Computed values

## free-standing (001) slab of antipolar orthorhombic (Pbca) Hf0.5Zr0.5O2 with 6 cation layers, indexed on a 10.0 × 5.2 × 5.1 Å cell, Hf and Zr in alternate planes, bare, doped with 1 La for Hf and 1 interstitial H per 53 Å² cell, dopants in the second cation layer
r2SCAN+rVV10 results
remark: not checked against measurements
mean La ECoN: 6.5
mean La bond distance: 2.460 Å
⟨q_Bader⟩ of La: 2.19 e
nearest La–H separation: 3.21 Å
average change in host bond vectors far from the dopant sites: 0.03 Å